Computed values

NaC9H7O7 [P-1], -0.5% uniaxial strain along [001] by GGA-PBEsol => E_strain 0.029 meV atom⁻¹, uniaxial stress (tension positive) -0.176 GPa
Hf2Ir2Co2InPb [P-4m2] by r²SCAN => total magnetic moment per atom 0.42 μB/atom
Fe2CoPdNi4 [P4/mmm] by GGA-PBEsol => Hill shear modulus 101.5 GPa, Hill-averaged Young's modulus 263.6 GPa, C11 293.7 GPa, C12 180.3 GPa, C13 175.2 GPa, C33 306.2 GPa
Ca2LaInSi [I4mm], (001) biaxial strain, ε = -0.5% by r2SCAN+rVV10 => DOS near EF (about ±0.2 eV) 0.936 states/eV per atom
Pt2Au [Fd-3m] by SCAN+rVV10 => DOS near EF (about ±0.2 eV) 0.524 states/eV per atom
Cu2HgTiS4 [I-42m], uniaxially strained by +0.75% along [100] by WC => computed min. direct gap 0.575 eV
Cu4Ni [I4/mmm] by DFT-LDA => formation energy per atom 0.00 eV atom⁻¹
ordered Mg0.5Cd0.5Se [Amm2], (100) biaxial strain, ε = +1% by vdW-DF-cx => computed band gap 1.47 eV
V2MoO8 [C2/m] by GGA-PBEsol => DOS near EF (about ±0.4 eV) 0.163 states/eV per atom
Ni2PdAl [P4/mmm], with the lattice vectors of PdPt2Al by GGA-PBEsol => DOS near EF (about ±0.2 eV) 1.004 states/eV per atom, average electron speed at the Fermi level 2.325 10⁵ m/s, spin polarization near the Fermi level -55.46 %, maximum local spin moment 0.341 Bohr magnetons
Hf2ZrGe2 [P4/mbm] by r²SCAN => DOS near EF (about ±0.2 eV) 0.668 states/eV per atom
Rb2CdGeO4 [I-4] by DD-RSH-CAM => computed min. direct gap 5.836 eV
V5MnCo4 [P4/mmm] by GGA-PBEsol => compression modulus 233 GPa
KCrF6 [R-3], all spins aligned parallel by HISS => maximum local spin moment 0.856 Bohr magnetons
ZrNbHg6 [Amm2] by PET-MAD-S 1.6 (machine-learned potential) => Hill shear modulus 18.10 GPa, Hill-averaged Young's modulus 50.91 GPa, ν (Hill average) 0.407, vL (polycrystal) 2.879 km/s, S-wave velocity of the polycrystalline material 1.141 km/s, Debye temperature from elastic constants 140.1 K
Ru2RhNi2Al5 [R-3m] by r²SCAN => DOS near EF (about ±0.2 eV) 0.346 states/eV per atom